First-principles data

crystal	symmetry	method	remark	magnetic moment per atom [μB/atom]
Ti2CuN	P63/mmc, #194	r2SCAN	-	0.0
Ti6Sn2B	P-62m, #189	r2SCAN	-	0.0
MnO(OH)	Pmn21	r2SCAN+rVV10	-	0.0
KTh2Nb3O12	Cmc21, #36	r2SCAN	-	0.0
Mo4C3	P-6m2, #187	r2SCAN	-	0.0
LiAlO2	Fmm2, #42	r2SCAN	-	0.0
RbCaI3	Cmcm, #63	r2SCAN	-	0.0
Cs2Bi2Re2O11	P3, #143	r2SCAN	-	0.0
ScTiGe	P4/nmm, #129	r2SCAN	the magnetic order is undecided	0.0
TlSbSe2	R3m, #160	r2SCAN	-	0.0
Sn2SbTe	P4/mmm, #123	PBEsol	-	0.0
Tl3In2Cl7	P1	optB86b-vdW	-	0.0